Calculated properties

When aqueous [CrO2(O2)(H2O)] (roughly trigonal bipyramidal, singlet, ligand bound by 2 O; ligand, in any protonation state: peroxide) is calculated with ωB97M-V/SMD//B3LYP-D4 with no outer waters, the lowest Wiberg bond order from Cr to the ligand's O is 0.65, the highest Wiberg bond order from Cr to the ligand's O is 0.74, the min. Wiberg BO for Cr–O(oxo) is 1.78, the highest WBI among the Cr–oxo bonds is 1.79 and the Cr–OH₂ bond order (Wiberg) is 0.34.